Computed values

Q: What does MACE-MPA-0 (machine-learned potential) give for Zr5NbBC4 (C2/m)?
A: The transverse elastic wave velocity in the polycrystal is 4.564 km s⁻¹ and the θ_D from the mean sound velocity is 622.4 K.